Computed values

Q: What does LDA give for the (111) surface of PtCu3 [Pm-3m] (8.5 Å film)?
A: The work function Φ is 5.33 eV.

Q: What does HSE06 give for Sr4Pt2Cd6AlGa7 [I-42m]?
A: The formation energy is -0.40 eV/atom.

Task: estimate the HSE06 result for the monoclinic W2Mo8Cr(100) surface [C2/m] (22.9 Å thick film).
Answer: density of states N(E) averaged over approximately EF ± 0.2 eV 0.495 states/eV per atom

Task: estimate the PBEsol result for Cd2Zn3S2Se3 [Cm].
Answer: atomic volume 23.3 Å³/atom

Q: What does HSE06 give for the orthorhombic PbHg4Se5(100) surface [Imm2] (8.8 Å thick film)?
A: The valence band maximum below the vacuum level is 5.50 eV.

Q: What does PET-MAD-S 1.6 (machine-learned potential) give for Cs2Ca2H2Cl3F [Fmmm]?
A: The elastic-constant Debye temperature TD is 277.2 K.

Task: estimate the LDA result for trigonal Sc3CoAl3Sn2 [P31m].
Answer: density of states N(E) averaged over approximately EF ± 0.4 eV 0.464 states/eV per atom

Q: What does r2SCAN give for InAl5As6 [C2]?
A: The shortest nearest-neighbor distance is 2.453 Å.